Q: What does r²SCAN+rVV10 give for a surface O atom (bonded to H and 2 Zr; donating an H bond to Cl; 0.3 Å below the adsorbate-free surface's top heavy atom) beside intact adsorbed BCl3 on hydroxylated m-ZrO2(-111) slab with 4.5 bridge-bonded OH per nm² of surface (areal coverage of 0.75 per square nanometer) (remark: a bond of the surface opens)?
A: The d(O–H) is 0.96 Å, the shortest O-Zr bond distance is 2.18 Å, the longest O–Zr bond length is 2.30 Å and the H···acceptor distance of the hydrogen bond donated to Cl is 2.30 Å.

Q: What does r²SCAN+rVV10 give for a surface O atom (bonded to H and Si, and to Ru of the adsorbate; donating an H bond to O; 1.6 Å below the adsorbate-free surface's top heavy atom) beside the adsorbed product of the step O-H* + O-Ru(EtCp)* → (O)2Ru* + EtCpH (earlier: Ru(EtCp)(dmpd) binds at O-H and loses dmpd as Hdmpd; dmpd = 2,4-dimethylpentadienyl) on amorphous SiO2 with 4.1 OH per nm² (coverage 0.69 per nm²) (remark: one small patch, and a learned potential made the glass; the surface is metastable, as it has a lower form; the product may have lower forms)?
A: The d(O–H) is 0.96 Å, the d(O–Si) is 1.67 Å, the surface–adsorbate O–Ru bond length is 2.43 Å and the H···acceptor distance of the hydrogen bond donated to O is 2.25 Å.

Q: What does r²SCAN+rVV10 give for a surface O atom (bonded to H and Al; accepting an H bond from N, donating an H bond to O; level with the adsorbate-free surface's top heavy atom) beside reacted HNMe2 (turned into C2H8N (with H from the slab, with no bond to the surface)) on AlN(0001) with 75% OH and 25% H2O on the top-layer Al sites (areal coverage of 1.00 per square nanometer) (remark: the slab has an unscreened polarization field; the surface is metastable, as it has a lower form; other products may be lower)?
A: The d(O–H) is 0.98 Å, the d(O–Al) is 1.75 Å, the H···acceptor distance of the hydrogen bond donated to O is 1.81 Å and the H···A hydrogen-bond length (accepted from N) is 1.49 Å.

Task: estimate the r²SCAN+rVV10 result for a surface O atom (bonded to H and Zn, and to Al of the adsorbate; 0.7 Å above the adsorbate-free surface's top heavy atom) beside reacted AlEt3 (split into C4H10Al (on O) and C2H5 (on Zn)) on hydroxylated wurtzite ZnO(0001), with 5.6 bridging OH per nm² (coverage 0.92 per nm²) (remark: the slab has an unscreened polarization field; other products may be lower).
Answer: d(O–H) 0.96 Å, d(O–Zn) 2.01 Å and surface–adsorbate O–Al bond length 1.81 Å